Calculated properties

Formula, Space group, Method, Bulk modulus B [GPa]
C2CaNi, "Amm2, #38", MACE-MPA-0 (machine-learned potential), 109
HgPb3SeTe3, "Amm2, #38", PET-MAD-S 1.6 (machine-learned potential), 24
WHf3S8, P-6m2, rVV10, 47
NiTiV, "I4mm, #107", GGA-PBEsol, 173
Hg2SSe2Zn, "P3m1, #156", Stillinger-Weber (force field), 64
Hf4NiSi, I422, MACE-MPA-0 (machine-learned potential), 140
In2Ni, "I4/mcm, #140", r²SCAN, 77
ordered In0.5Ga0.5S, "I4/mcm, #140", PET-OMAD-S (machine-learned potential), 37
S2Se3TeZn6, "P3m1, #156", Stillinger-Weber (force field), 86
SnPb3, R3m, r²SCAN, 32
ordered SrPdMnSi1.5Ge0.5, "C2, #5", PET-OMat-S (machine-learned potential), 85
BiCaCd, "I4/mmm, #139", PET-OMAD-S (machine-learned potential), 42
HfSSe, "Pnma, #62", r²SCAN, 83
InRh7, "Fm-3m, #225", HSE, 256
S5Se3Sn2WZr, "P1, #1", PET-MAD-S 1.6 (machine-learned potential), 36
AlIrRhZn, "F-43m, #216", DFT-LDA, 234